First-principles data

crystal, space group, functional, remark, energy relative to the composition-weighted average of PbO2 and HfO2 in their P42/mnm forms [meV per atom]
orthorhombic Hf3PbO8, Immm, r2SCAN+rVV10, doubtful: the cell and its end members may not have kept one structure, 20.73